Simulation summary

Q: What does r2SCAN ΔSCF on r2SCAN+rVV10 geometries give for a surface Al atom (bonded to 3 O, and to C and Al of the adsorbate; 0.4 Å above the adsorbate-free surface's top heavy atom) beside intact adsorbed AlEt3 on bare, unpassivated (0001) surface of the α polymorph of Al2O3 (areal coverage of 0.73 per square nanometer) (remark: its lab check passed, but had no case like this; at best metastable, as a reacted form is lower)?
A: The Al 2p3/2 binding energy shift relative to the substrate peak is -0.60 eV, the initial-state component of the Al 2p3/2 binding energy shift with respect to the substrate line is -0.77 eV and the final-state (screening) contribution to the Al 2p3/2 binding energy shift from the substrate line is 0.17 eV.